Computed values

Crystal, Space group, Method, Magnetic moment [μB/atom]
MnFe2Pd4Co5, Pmm2, LDA, 1.54